A surface Cu atom (bonded to 7 Cu, and to C of the adsorbate; 0.1 Å above the adsorbate-free surface's top heavy atom; Cu-Cu 2.48 to 2.53 Å, Cu-adsorbate C 1.82 Å) beside the adsorbed product of the step CoCp(CO)2 → Co(C5H5)(CO)* + CO* on bare Cu(110) slab (0.93 nm⁻² coverage) was studied in RPBE ΔSCF on r2SCAN+rVV10 geometries (remark: its lab check passed, but had no case like this; the product may have lower forms), where its core-level Cu 2p3/2 binding energy (from the Fermi level, calibrated to one measured line) equals 933.34 eV and its core-level Cu 2p3/2 binding-energy shift (relative to the substrate's own line) equals 0.53 eV.